According to DFT (r2SCAN), an O atom (bonded to 2 In and 1 Zn; to 2 In and 2 Zn without the defect; 2.70 Å from the defect) at an O vacancy holding one H (charge -1; as H on metal; the missing O was bonded to 1 In, 1 Ga and 2 Zn; nearest metals Zn at 1.9 Å, Zn at 2.1 Å, In at 2.7 Å, Ga at 2.7 Å and Zn at 3.1 Å) in amorphous InGaZnO4 (remark: such values missed their lab check; a learned potential made the glass; metals trap two of the electrons, and in HSE06 such forms are almost never as stable as charge +1) has a ¹⁷O quadrupole coupling constant (C_Q) of 4.28 MHz and an asymmetry parameter of the nuclear quadrupole interaction of 0.04.